Calculated properties

## AgCuHgSiS4 in I-4
r2SCAN results
formation energy: -0.45 eV per atom

## Bi8S3 in R-3m
r²SCAN+D4 results
formation energy: -0.17 eV per atom

## AgHg2GaSe2S2 in Cm
HSEsol results
formation energy: -0.39 eV per atom

## AgSeCN in R3m
HSE06 results
formation energy: 0.29 eV per atom

## glaserite-type Tl2MoO4 in P-3m1
r²SCAN+rVV10 results
formation energy: -1.67 eV per atom

## Mn2Fe3Al3 in Immm
r2SCAN results
formation energy: -0.19 eV per atom

## Pd4Au3 in R-3m
r2SCAN results
formation energy: -0.01 eV per atom

## Ti2AlSi3 in Amm2
r2SCAN results
formation energy: -0.55 eV per atom

## AgCuZnGeTe4 in I-4
HSE06 results
formation energy: -0.28 eV per atom

## Ba4PbBi3O12 in P-1
r2SCAN results
formation energy: -1.97 eV per atom

## LaTh3Sb4 in Cmmm
r²SCAN+rVV10 results
formation energy: -1.21 eV per atom

## Ba12Ga3O5 in Ia-3d
HSE06+D3 results
formation energy: -1.42 eV per atom